{"formula": "the gas-phase ion-pair formation e⁻ + AsCl2(OtBu) → AsCl(OtBu)⁺ + Cl⁻ + e⁻", "xc": "r²SCAN-D4//ωB97X-D3(BJ)", "remark": "not checked against measurements", "reaction threshold energy from thermochemistry at 0 K [eV]": 7.13}